Simulation summary

potassium promethium erbium telluride (K3PmEr2Te6) [C2/m] was studied in r2SCAN+rVV10 (remark: 4f levels left out), where its calculated minimum vertical gap between the valence and conduction bands equals 2.18 eV, its calculated Eg^SOC equals 1.25 eV and its calculated minimum vertical band gap in the presence of SOC equals 2.05 eV.